First-principles data

Hf2TeS6 (C2/m, No. 12), at 300 K
functional: r2SCAN+rVV10
lattice thermal conductivity: 4.1 W/(m K)
isotopically pure lattice thermal conductivity: 4.1 W/(m K)
lattice thermal conductivity in 100 nm grains: 2.6 W/(m K)
lattice thermal diffusivity: 2.5 mm²/s
isochoric heat capacity: 1.60 MJ/(m³ K)
heat capacity weighted anharmonic linewidth percent of frequency: 5.5

ZnBeSe2 (Cm, No. 8), negative charge carriers (e⁻)
functional: r2SCAN with spin–orbit coupling
Seebeck coefficient at 300 K (doping 1e+18 per cm³): -342 μV/K
Seebeck coefficient at 300 K (doping 1e+19 per cm³): -197 μV/K
Seebeck coefficient at 300 K (doping 1e+20 per cm³): -111 μV/K
Seebeck coefficient at 300 K (doping 1e+21 per cm³): -32 μV/K